Computed values

compound  system  method  remark  stable defect charge at E_F − E_V = 0, with E_V that of a-La2O3 [e]  stable charge state with the Fermi level at the conduction band minimum of a-La2O3 [e]
hydrogen interstitial close to the amorphous La2O3/amorphous SiO2 interface  amorphous SiO2 layer, 2.4 Å away from interface 1, bonded to 1 oxygen when the charge is +1 and to 1 silicon when it is -1  HSE  one site in one model; shallow levels aren't counted; includes a wider rearrangement of the stack  1  -1